LuSc(BO3)2 (R-3), (10-14) surface plane, slab: large | the study of adsorption in HSE06+D4 (starting from r2SCAN's structures) | H2O adsorption energy (HSE06+D4): -1.38 eV
AuScO2 (P6_3/mmc), (10-10) surface plane | the study of adsorption in HSE06+D4 (starting from r2SCAN's structures) | H2O adsorption energy (HSE06+D4): -0.88 eV
Sc6WO12 (R-3), (0001) surface plane | the study of adsorption in HSE06+D4 (starting from r2SCAN's structures) | H2O adsorption energy (HSE06+D4): -0.89 eV | NH3 adsorption energy (HSE06+D4): -0.87 eV | H2O adsorption energy minus NH3 adsorption energy using HSE06 with Grimme's D4 dispersion correction: -0.02 eV
CuCdVO4 (Cmcm), (010) surface | the study of adsorption in HSE06+D4 (starting from r2SCAN's structures) | H2O adsorption energy (HSE06+D4): -0.87 eV | NH3 adsorption energy (HSE06+D4): -1.06 eV | H2O adsorption energy minus NH3 adsorption energy using HSE06 with Grimme's D4 dispersion correction: 0.19 eV
GdTa3O9 (P2_1/m), (10-2) surface plane | the study of adsorption in HSE06+D4 (starting from r2SCAN+U's structures) | H2O adsorption energy (HSE06+D4): -0.97 eV | NH3 adsorption energy (HSE06+D4): -1.11 eV | H2O adsorption energy minus NH3 adsorption energy using HSE06 with Grimme's D4 dispersion correction: 0.15 eV
Ag2ZrTeO6 (R-3), (11-23) surface plane | the study of adsorption in HSE06+D4 (starting from r2SCAN's structures) | H2O adsorption energy (HSE06+D4): -0.95 eV | NH3 adsorption energy (HSE06+D4): -1.15 eV | H2O adsorption energy minus NH3 adsorption energy using HSE06 with Grimme's D4 dispersion correction: 0.20 eV
ZnBeO2 (Pna21), (100) surface | the study of adsorption in HSE06+D4 (starting from r2SCAN's structures) | H2O adsorption energy (HSE06+D4): -1.26 eV
Zn3ScGaO6 (R3m), (11-20) surface | the study of adsorption in HSE06+D4 (starting from r2SCAN's structures) | H2O adsorption energy (HSE06+D4): -1.52 eV
CuTaO3 (C2/m), (110) surface | the study of adsorption in HSE06+D4 (starting from r2SCAN's structures) | H2O adsorption energy (HSE06+D4): -0.77 eV | NH3 adsorption energy (HSE06+D4): -1.14 eV | H2O adsorption energy minus NH3 adsorption energy using HSE06 with Grimme's D4 dispersion correction: 0.37 eV